First-principles data

cubic BAs, substitutional Li impurity at the B site, Δμ_i = 0 for all elements, relative to the elemental phases; r²SCAN with HSE06 band edges (remark: not checked against measurements); formation energy ΔE_f with the Fermi level at the center of the bandgap: 1.96 eV; q minimizing the formation energy E_f(q) at E_F = E_g/2 above the VBM: -1 e